compound & system & method & remark & log10(reaction probability per collision from the gas) at 300 °C, site blocking by the layer ignored \\
\hline
the reaction N2H4* → NH2NH* + H* on Mo(110) precovered with 10.7 O per nm² & 1.12 nm² cell & harmonic transition-state theory on r²SCAN+rVV10//rev-vdW-DF2 & the same calculation in rev-vdW-DF2 missed its lab check on clean surfaces' barriers; the layer has a lower arrangement that the search missed; the barrier may be too high, as the path starts above the reactants' lowest state; any barrier to entering the layer is left out & 0.0 \\
decomposition of surface-bound CH$_3$CH$_2$I to surface-bound CH$_2$CH$_2$I and H on Ru(0001) with 5.9 coadsorbed CH$_3$ per nm² & A = 1.02 nm² & harmonic transition-state theory on rev-vdW-DF2 & this method missed its lab check on clean surfaces' barriers; any barrier to entering the layer is left out; the saddle is mainly another motion than the bond's breaking; further bonds break past the saddle & 0.0 \\